First-principles data

W at the Σ11 (332)[1-10] symmetric tilt grain boundary in fcc Cu, substituting for Cu 3.6 Å from the boundary plane, one solute atom per 1.20 nm² | r²SCAN (remark: this method missed its lab check) | E_seg vs. substitutional solute in bulk Cu (E_seg < 0: segregation favored): -0.11 eV